Simulation summary

When TS2, aqueous HF attack cleaving Mo-N in the cluster MoO2(OH)-NHMoO2OH (oxidized surface of a nitride of Mo) (3 further explicit waters, etchant at 1 mol/L, a path on which the metal first binds the new group; at this point: Mo-N breaks) is calculated with ωB97M-V/SMD//B3LYP-D4, the Wiberg bond order (WBO) of the molybdenum–nitrogen bond to the leaving group is 0.07, the IAO partial charge of the central Mo is 1.92 e and the intrinsic atomic orbital (IAO) charge of the departing nitrogen is -0.91 e.